Calculated properties

compound; space group; system; method; remark; result
montroydite (mercuric oxide); #62; biaxially strained by +1% in the (001) plane; PBEsol+D3(BJ); doubtful: it relaxed to a cell whose proportions differ from the given one's by over 8%; "strain-induced change in total energy 0.870 meV per atom; ⟨σ_∥⟩ (tension positive) 0.973 GPa"
K₃InP₂; #72; -; sX-LDA; -; calculated minimum direct energy gap 0.994 eV
Al₂S₃ (aluminum sulfide); #44; -; PET-OMAD-S (machine-learned potential); -; lowest zone-centre optic mode frequency (negative when imaginary) 56.63 cm^-1
AgCuGa₂Se₄; #121; -; DFT-r2SCAN; doubtful: the gap is so narrow that the bands may be crossed or inverted; calculated minimum direct energy gap 0.144 eV
Rb₂NaCaF₆; #225; at 3 gigapascals; HISS; without LO-TO splitting; maximum zone-center phonon frequency (no LO-TO splitting) 441 cm^-1
TaAu; Cmme; at 20 GPa; DFT-PBEsol; -; lowest zone-centre optic mode frequency (negative when imaginary) 60.56 cm^-1
K₂Ca₂I₅Br; #38; -; DFT-r2SCAN; -; formation enthalpy -2.01 eV per atom
In₃Ga₂B₂As₇; #160; -; DFT-r2SCAN; without LO-TO splitting; maximum zone-center phonon frequency (no LO-TO splitting) 632 cm^-1
Si2SO3; C2; -; DFT-r2SCAN; -; bulk elastic modulus 32 GPa
Zr₄PbGe; #74; -; DFT-HSE06; -; electronic density of states near the Fermi level (within about 0.4 eV) 0.605 states/eV per atom
Ba2TaNO3; Cmcm; -; DFT-HSE06; doubtful: two programs disagree under PBEsol; lowest zone-centre optic mode frequency (negative when imaginary) -72.75 cm^-1
β-tin; -; biaxially strained by +0.8% in the (100) plane; LAK; -; "electronic density of states near the Fermi level (within about 0.2 eV) 0.483 states/eV per atom; average band velocity magnitude at E_F 12.41 10⁵ m/s; strain-induced change in total energy 0.954 meV per atom; ⟨σ_∥⟩ (tension positive) 0.615 GPa"
Sr₂Mg₂HfScAu₄; #21; same cell size and shape as Sr₂Mg₂HfScPt₄; DFT-PBEsol; -; electronic density of states near the Fermi level (within about 0.2 eV) 0.942 states/eV per atom
SnCd₃SSe₃; #160; -; PBEsol+D3(BJ); -; V/N 21.8 Å3/atom
Sc₃N; #193; -; DFT-PBEsol; -; formation enthalpy -0.93 eV per atom
Cs₂Rb₃H₅; #12; -; DD-r²SCANH; -; calculated minimum direct energy gap 5.296 eV
wurtzite-derived Mg₂SbN₃; -; -; PET-OMAD-S (machine-learned potential); -; formation enthalpy -0.45 eV per atom
LaPtGe₂As; #107; -; SevenNet-l3i5 (machine-learned potential); doubtful: it relaxed to a cell whose proportions differ from the given one's by over 8%; formation enthalpy -0.74 eV per atom
TaAsO₅; #129; -2.4% axial strain in the [110] direction; DFT-HSE06; -; calculated E_g 5.68 eV
Zr₃C₂; #166; -; DFT-PBEsol; -; "electronic density of states near the Fermi level (within about 0.2 eV) 0.401 states/eV per atom; Drude ħω_p (rms average over x, y and z) 3.006 eV; Drude ħω_p (ab-plane component) 3.382 eV; Drude plasma frequency for light polarized along c 2.058 eV; direction-averaged ρλ 21.97 10⁻¹⁶ Ω m²; resistivity–mean free path product in the basal plane 17.59 10⁻¹⁶ Ω m²"
CaMg₂La; #225; -; r²SCAN+D4; -; V/N 31.2 Å3/atom
AgAu2TeSe3I; Cm; +1.5% uniaxial strain along [001]; r²SCAN+SOC; -; "strain-induced change in total energy 0.145 meV per atom; tension-positive uniaxial stress 0.117 GPa"
AuAgIn4; P4/mmm; -; DFT-r2SCAN; -; V/N 23.8 Å3/atom
Al₂B₃N₅; #160; biaxially strained by -0.75% in the (0001) plane; DFT-r2SCAN; -; V/N 7.6 Å3/atom
LuYO₃; #11; same cell size and shape as LaYO₃; DFT-PBEsol; -; "lowest zone-centre optic mode frequency (negative when imaginary) -52.54 cm^-1; average high-frequency dielectric constant 3.558; mean long-wavelength refractive index 1.886"
WPtCu; #107; -; DFT-r2SCAN; doubtful; Drude plasma frequency for light polarized along c 4.103 eV
Be₄MgSe₄Te; #44; -; DFT-PBEsol; -; directionally averaged hole effective mass (harmonic mean) 0.466 mₑ
Sn4S5; I4/m; +2.4% biaxial strain in the (110) plane; r²SCAN+D3(BJ); -; calculated E_g 0.00 eV
CsMgBeBr5; P1; -; DFT-HSE06; -; formation enthalpy -1.59 eV per atom
RbKAu2C4; I4/mmm; -; DFT-PBEsol; -; static dielectric constant κ 8.6
Au2Cu; Immm; on the lattice of Au2Ag; DFT-PBEsol; -; lowest zone-centre optic mode frequency (negative when imaginary) 54.31 cm^-1
AgCuZn₂; #59; -; DFT-r2SCAN; -; resistivity ρ at 300 K 6.4 μΩ cm